Simulation summary

compound, case, theory, remark, result
amorphous ZrO2, Au on Zr's site, HSE06, this method missed its lab check; a learned potential made the glass; only 3 of 6 sites gave a value, "standard deviation of the site distribution of vertical levels for the -1 to 0 transition, referenced to the valence band top 0.03 eV"
NaSiO glass (atomic ratio Na:Si:O = 22.2:22.2:55.6), Si-site Ce (Ce_{Si}), HSE06, this method missed its lab check; a learned potential made the glass; HSE06 spreads holes too much in silica; only 3 of 6 sites gave a value, "standard deviation of the site distribution of vertical levels for the +1 to 0 transition, referenced to the valence band top 0.57 eV"